1. a-HfO2 with a surface OH coverage of 6.7 per nm², reaction [C2H5O]* + MoCl5 → Cl* + [C2H5O]MoCl4 at a full inhibitor layer of ethanol (bound by EtOH + OH* → C2H5O* + H2O; 5.9 per nm²), less one molecule per cell,, surface cell area 1.19 nm²: rev-vdW-DF2//r2SCAN+rVV10 (remark: not checked against measurements; a structure isn't fully relaxed; from a constrained structure, not a true saddle; one patch of a glass that a learned potential made; the top may be a constrained point on the way into the layer) transition-state energy (relative to the separated reactants) 0.00 eV
2. bare Ru(0001), reaction Ti(NMe2)4 → C8H23N4Ti* + H* (by C-H scission; Ti(NMe2)4 = tetrakis(dimethylamido)titanium) at a full inhibitor layer of bis(dimethylamino)dimethylsilane (bound by SiMe2(NMe2)2 → SiC6H17N2* + ½ H2; 1.9 per nm²), 1.57 nm² cell: r2SCAN+rVV10 (remark: not checked against measurements; the inhibitors move aside, over an unknown barrier) transition-state energy (relative to the separated reactants) 0.52 eV, activation barrier (from the adsorbed state) 1.22 eV, shift of the transition-state energy by the inhibitor (inhibited less uninhibited surface, each at its best site) 3.87 eV, reaction energy (from the separated reactants to the adsorbed products) 0.04 eV
3. methyl-functionalized amorphous SiO2 (model of SiOCH) with 2.8 Si-CH3/nm² and 1.4 OH/nm², reaction [C4H7O2]* + Ru(tmm)(CO)3 → [C4H7O2]Ru(tmm)(CO)2* + CO (Ru(tmm)(CO)3 = tricarbonyl(trimethylenemethane)ruthenium) at a full inhibitor layer of butanoic acid (bound by nPrCOOH + OH* → C4H7O2* + H2O; 0.7 per nm²), surface cell area 1.45 nm²: HSE06-D3(BJ)//r2SCAN+rVV10 (remark: not checked against measurements; an unconfirmed saddle; one patch of a glass that a learned potential made; the slab may have a lower form) transition-state energy (relative to the separated reactants) 1.37 eV, activation barrier (from the adsorbed state) 2.00 eV
4. bare W(110) surface, reaction [C4H3N]H* + MoCl5 → [C4H3N]MoCl4* + HCl at a full inhibitor layer of pyrrole (bound by pyrrole → C4H4N* + ½ H2; 4.7 per nm²), surface cell area 1.48 nm²: r2SCAN+rVV10 (remark: not checked against measurements; from a constrained structure, not a true saddle) transition-state energy (relative to the separated reactants) -1.16 eV
5. bare TiN(100), reaction Ru(EtCp)(dmpd) → Ru(EtCp)* + dmpd* (Ru(EtCp)(dmpd) = (2,4-dimethylpentadienyl)(ethylcyclopentadienyl)ruthenium) at a full inhibitor layer of butanal (bound by butanal → C4H7O* + ½ H2; 5.6 per nm²), 1.78 nm² cell: optB88-vdW//r2SCAN+rVV10 (remark: not checked against measurements; a surface atom is drawn up, over an unknown barrier; from a constrained structure, not a true saddle; the inhibitors move aside, over an unknown barrier) transition-state energy (relative to the separated reactants) 6.69 eV, activation barrier (from the adsorbed state) 7.55 eV, shift of the transition-state energy by the inhibitor (inhibited less uninhibited surface, each at its best site) 6.71 eV
6. a-Al2O3 with a surface OH coverage of 7.2 per nm², reaction O-H* + Mo(NMe2)4 → O-Mo(NMe2)3* + HNMe2 (Mo(NMe2)4 = tetrakis(dimethylamido)molybdenum), surface cell area 1.11 nm²: rev-vdW-DF2//r2SCAN+rVV10 (remark: r2SCAN+rVV10 missed its lab check on barriers; a lower path may exist; a structure isn't fully relaxed; one patch of a glass that a learned potential made; the slab has a lower form) transition-state energy (relative to the separated reactants) -0.90 eV
7. amorphous Si3N4 with 4.3 NH2 and 4.3 NH per nm², reaction N-H* + Ru(dmpd)2 → N-Ru(dmpd)* + Hdmpd (Ru(dmpd)2 = bis(2,4-dimethylpentadienyl)ruthenium) at a full inhibitor layer of acetylacetone (enol) (bound by Hacac + NH2* → C5H7O2* + NH3; 3.4 per nm²), 1.16 nm² cell: rev-vdW-DF2//r2SCAN+rVV10 (remark: not checked against measurements; from a constrained structure, not a true saddle; its edge-sharing tetrahedra may be unusually reactive; one patch of a glass that a learned potential made; the slab has a lower form) transition-state energy (relative to the separated reactants) 9.06 eV, activation barrier (from the adsorbed state) 9.67 eV, shift of the transition-state energy by the inhibitor (inhibited less uninhibited surface, each at its best site) 8.69 eV
8. hydroxylated m-ZrO2(-111) slab carrying 4.5 bridging OH per nm², reaction [C4H8O]H* + Ru(EtCp)2 → [C4H8O]Ru(EtCp)* + EtCpH (Ru(EtCp)2 = bis(ethylcyclopentadienyl)ruthenium) at a full inhibitor layer of butanal (bound by butanal + H* → C4H9O*; 3.0 per nm²), less one molecule per cell,, surface cell area 1.33 nm²: rev-vdW-DF2//r2SCAN+rVV10 (remark: not checked against measurements; an unconfirmed saddle) transition-state energy (relative to the separated reactants) 1.72 eV, activation barrier (from the adsorbed state) 2.67 eV
9. amorphous TiO2 with 4.1 OH per nm², carrying the product of O-H* + Ru(EtCp)2 → O-Ru(EtCp)* + EtCpH, reaction Ru(EtCp)* + H2 → RuH(EtCp)* + H* (with that H on an atom that held the fragment), 1.46 nm² cell: HSE06-D3(BJ)//r2SCAN+rVV10 (remark: not checked against measurements; one patch of a glass that a learned potential made) transition-state energy (relative to the separated reactants) 0.18 eV, reaction energy (from the separated reactants to the adsorbed products) -0.83 eV
10. bare Mo(110) surface, reaction Mo(NtBu)2(NMe2)2 → Mo(NtBu)(NMe2)2* + NtBu* (Mo(NtBu)2(NMe2)2 = bis(tert-butylimido)bis(dimethylamido)molybdenum) at a full inhibitor layer of butanal (bound by butanal → C4H7O* + ½ H2; 5.9 per nm²), less one molecule per cell,, surface cell area 1.54 nm²: rev-vdW-DF2//r2SCAN+rVV10 (remark: not checked against measurements; a structure isn't fully relaxed; a surface atom is drawn up, over an unknown barrier; from a constrained structure, not a true saddle; its electronic state is in doubt) transition-state energy (relative to the separated reactants) 6.24 eV, activation barrier (from the adsorbed state) 6.87 eV, shift of the transition-state energy by the inhibitor (inhibited less uninhibited surface, each at its best site) 10.44 eV
11. bare Cu(111) surface, reaction Hf(NEtMe)4 → Hf(NEtMe)3* + NEtMe* (Hf(NEtMe)4 = tetrakis(ethylmethylamido)hafnium) at a full inhibitor layer of butanethiol (bound by BuSH → C4H9S* + ½ H2; 6.1 per nm²), less one molecule per cell,, surface cell area 1.48 nm²: r2SCAN+rVV10 (remark: not checked against measurements; a surface atom is drawn up, over an unknown barrier; from a constrained structure, not a true saddle) transition-state energy (relative to the separated reactants) 3.23 eV, activation barrier (from the adsorbed state) 3.91 eV, shift of the transition-state energy by the inhibitor (inhibited less uninhibited surface, each at its best site) 4.75 eV